ZrO₂:Ce (Pca2₁, Ce on 6.25% of cation sites), (001) film, -1% epitaxial strain, one Zr₃₀Ce₂O₆₄ SQS supercell
functional: r²SCAN+rVV10
effective coordination number around Ce: 6.7
average bond length of Ce: 2.257 Å
effective coordination number around Zr: 6.8
average bond length of Zr: 2.141 Å
effective coordination number around O: 3.4
average bond length of O: 2.145 Å

ZrO₂:Ce (Pca2₁, Ce on 12.5% of cation sites), (111) film, 0% epitaxial strain, one Zr₂₈Ce₄O₆₄ SQS supercell
functional: r²SCAN+rVV10
effective coordination number around Ce: 6.8
average bond length of Ce: 2.273 Å
effective coordination number around Zr: 6.7
average bond length of Zr: 2.151 Å
effective coordination number around O: 3.4
average bond length of O: 2.161 Å

monoclinic (P21/c) phase of HfO₂ doped with Ce at 6.25% of cation sites in a planar arrangement filling adjacent cation layers in sequence, perpendicular to the polar phase's c axis, Hf₃₀Ce₂O₆₄ supercell, zero stress
functional: r²SCAN+rVV10
effective coordination number around Ce: 6.8
average bond length of Ce: 2.247 Å
effective coordination number around Hf: 6.7
average bond length of Hf: 2.130 Å
effective coordination number around O: 3.4
average bond length of O: 2.136 Å

polar orthorhombic (Pca21) HfO2 with Ce on 12.5% of the cation sites, (001) film at +2% biaxial strain, one quasi-random Hf28Ce4O64 cell
functional: r²SCAN+rVV10
effective coordination number around Ce: 6.7
average bond length of Ce: 2.283 Å
effective coordination number around Hf: 6.6
average bond length of Hf: 2.146 Å
effective coordination number around O: 3.3
average bond length of O: 2.158 Å

Hf₀.₅Zr₀.₅O₂ with the monoclinic P21/c structure and 6.25% cationic substitution by Ce, in-plane cell vectors of the polar phase's (001) plane scaled by -1% biaxial strain, own orientation of lowest energy, one special quasi-random Hf₁₅Zr₁₅Ce₂O₆₄ cell
functional: r²SCAN+rVV10
effective coordination number around Ce: 6.6
average bond length of Ce: 2.239 Å
effective coordination number around Hf: 6.7
average bond length of Hf: 2.121 Å
effective coordination number around Zr: 6.7
average bond length of Zr: 2.134 Å